First-principles data

Compound	System	Functional	Remark	Log10 of the uptake rate on TiN(100) over that on SiO2 (150 °C)	Log10 of the uptake rate on TiN(100) over that on SiO2 (250 °C)
bare TiN(100) vs. amorphous SiO2 (4.1 OH nm⁻²)	initial uptake of Mo(C6H6)2 after the inhibitor bis(dimethylamino)dimethylsilane (100 Pa; a full layer wherever it stays), precursor gas at 10 Pa	transition-state theory on rev-vdW-DF2//r²SCAN+rVV10 (no better than guessing on published processes)	this method missed its lab check on sticking probabilities; first steps on ideal surfaces, not a film's selectivity; one patch of a glass that a learned potential made; the slab has a lower form; this approach missed its lab check on selectivity; uptake on SiO2 is rough; uptake on TiN(100) is rough	15.3	11.8